Formula; Case; Theory; Remark; Free energy of activation ΔG_act (25 °C, max. rise from reactants or any prior minimum) [kJ/mol]
aqueous reaction between the NH2O⁻ anion and Si(OH)2F-CH2SiH3 (a cluster analogue of SiC or SiCO) that breaks the Si–C linkage; with 3 extra explicit water molecules and 1 M etchant, via an associative route other than the lowest route identified; LC-ωPBE-D3(BJ)/SMD//B3LYP-D4; this method missed its lab check; 155.7